First-principles data

Calculations on Ca2Sr2Sb2Se (space group I4/mmm) with SevenNet-0 (machine-learned potential) yield an elastic constant C44 of 1.92 GPa and a Poisson's ratio (Hill average) of 0.365.

With DFT-r2SCAN, we obtain for AuPtBa4 (space group C2/m) a density of states within about 0.2 eV of the Fermi level of 0.701 states/eV per atom.

With DFT (LDA), we obtain for MgHgSe2 (space group P-6m2) a formation energy of -0.63 eV per atom.

Calculations on InBiF6 (space group R-3) with DFT-PBEsol (remark: doubtful: it relaxed to a cell whose proportions differ from the given one's by over 8%) yield a volume of 17.8 Å³ per atom.

With CHGNet 0.3.0 (machine-learned potential), we obtain for Hg2ZnSSe2 (space group P3m1) (at 1.5 GPa) a volume of 24.6 Å³ per atom.

With PET-OMAD-S (machine-learned potential), we obtain for Hf2Si (space group I4/mcm) a volume of 18.2 Å³ per atom.

With TPSS, we obtain for Fe7Ge (space group I4/mmm) a net magnetic moment of 2.05 μB per atom.

Calculations on Pb2Rb3CsSb4 (space group Amm2) with MACE-MPA-0 (machine-learned potential) (remark: without LO-TO splitting) yield a highest zone-center phonon frequency of 168 cm⁻¹.